Computed values

r2SCAN+rVV10 run on (Ca, Ti) co-doped layered hexagonal AlN with 4.17% Ca and 4.17% Ti on the cation sites, layers held flat, zero external stress, random alloy modelled by one Al44Ca2Ti2N48 SQS finished: average AIM (Bader) charge of Al = 2.52 e, average AIM (Bader) charge of Ca = 1.38 e, average AIM (Bader) charge of Ti = 2.07 e, average AIM (Bader) charge of N = -2.46 e
r2SCAN+rVV10 run on NaCl-type Al0.75Sc0.25N with zinc substituting for 6.25% of the cations and charge-balancing vacancies at 2.08% of the nitrogen positions, zero external stress, random alloy modelled by one Al33Sc12Zn3N47 SQS finished: average AIM (Bader) charge of Al = 2.52 e, average AIM (Bader) charge of Sc = 1.89 e, average AIM (Bader) charge of Zn = 1.09 e, average AIM (Bader) charge of N = -2.32 e
r2SCAN+rVV10 run on rock salt AlN with Cr on 33.3% of the cation sites, stress-free, one quasi-random Al32Cr16N48 cell (remark: an electronic state is unsure) finished: average AIM (Bader) charge of Al = 2.54 e, average AIM (Bader) charge of Cr = 1.63 e, average AIM (Bader) charge of N = -2.24 e
r2SCAN+rVV10 run on layered hexagonal (held flat) Al0.67Sc0.33N with La on 8.33% of the cation sites, clamped to the wurtzite phase's (0001) plane at +3% biaxial strain, one quasi-random Al28Sc16La4N48 cell finished: average AIM (Bader) charge of Al = 2.50 e, average AIM (Bader) charge of Sc = 1.87 e, average AIM (Bader) charge of La = 1.75 e, average AIM (Bader) charge of N = -2.23 e